Calculated properties

Calculations on the reaction O-Sn(NMe2)(OH)2* + H2O → O-Sn(OH)3* + HNMe2 (co-reactant's ligand exchange; following O-H* + Sn(NMe2)4 → O-Sn(NMe2)3* + HNMe2 and then O-Sn(NMe2)3* + H2O → O-Sn(NMe2)2(OH)* + HNMe2 and then O-Sn(NMe2)2(OH)* + H2O → O-Sn(NMe2)(OH)2* + HNMe2; the grafted Sn is bonded to one O of the surface) on (101) face of α-cristobalite (SiO2) bearing 4.9 single silanols (≡Si–OH) per square nanometre (1.63 nm² surface cell) with r²SCAN+rVV10 (remark: not checked against measurements) yield an adsorption energy before reaction (negative if bound) of -0.76 eV, a reaction energy (from the separated reactants to the separated products) of -0.09 eV, a reaction energy (from the separated reactants to the adsorbed products, before desorption) of -1.44 eV and a desorption energy of the gaseous product of 1.36 eV.